amorphous Ga-Zn mixed oxide with a molar Ga-to-Zn ratio of 1:2, Zn atom (bonded to 5 O; to 4 O without the defect; 2.69 Å from the defect) at interstitial H (charge -1; as a hydroxyl; nearest metals Ga at 2.3 Å, Zn at 2.4 Å, Zn at 2.6 Å, Zn at 2.7 Å and Zn at 3.0 Å) / DFT (r2SCAN) (remark: such values missed their lab check; a learned potential made the glass; metals trap two of the electrons, and in HSE06 such forms are almost never as stable as charge +1; includes a lasting rearrangement of the glass) / quadrupole coupling C_Q of ⁶⁷Zn: -13.6 MHz / field-gradient asymmetry η: 0.85
amorphous HfO₂ with 2 Cl substituted for each O at 0.8 per nm², from the bare surface, recoil ejection of HfCl from the surface, E_kick = 20.46 eV away from the surface along its normal, on HfCl as a whole incl. bridging ligands, single run, 5 Hf-O and 1 Cl-Hf anchoring bonds, Hf 1.50 Å below the topmost atom, 1.19 nm² cell, 0 K, fragment tracked as kicked atoms with attached ligands, dissociated ones removed / r2SCAN molecular dynamics (remark: a learned potential made the glass) / rise of the departing fragment (at 110.76 fs): 3.52 Å / rise of the departing fragment (at 137.45 fs): 4.03 Å / rise of the departing fragment (at 163.75 fs): 4.51 Å / rise of the departing fragment (at 194.62 fs): 5.01 Å / rise of the departing fragment (at 231.51 fs): 5.50 Å / rise of the departing fragment (at 273.51 fs): 6.01 Å
GaP (gallium phosphide), Os dopant on a Ga site, charge 0, spin 1/2, about C3v symmetry, nucleus: P with 1 Os at 2.27 Å and 3 Ga at 2.37 to 2.40 Å, 2.27 Å from the atom with the most spin, mean of 3 alike / DD-PBE0 on HSE06 geometries (remark: the isotropic part lacks core polarization) / isotropic ³¹P hyperfine coupling a: -16.6 MHz / axial ³¹P hyperfine coupling b (A∥ = a + 2b): 5.74 MHz
amorphous indium gallium zinc oxide with an atomic ratio of In:Ga:Zn = 1:2:1, O atom (bonded to 2 In and 1 Ga; to 1 In, 1 Ga and 1 Zn without the defect; 2.78 Å from the defect) at an O vacancy holding one H (charge +1; as H on metal; the missing O was bonded to 1 In and 2 Zn; nearest metals Zn at 1.9 Å, In at 1.9 Å, Zn at 1.9 Å, Ga at 3.5 Å and Ga at 3.7 Å) / LAK on r2SCAN geometries (remark: such values missed their lab check; a learned potential made the glass; includes a lasting rearrangement of the glass) / quadrupole coupling C_Q of ¹⁷O: 4.20 MHz